Calculated properties

We ran the study of a defect (r2SCAN+rVV10, against HSE06's band edges) on a P atom occupying a S lattice site (PS) in Rb2Pd2S3 (No. 69) and found that its defect's formation energy in mid-gap, under the growth that favours it is 1.73 eV.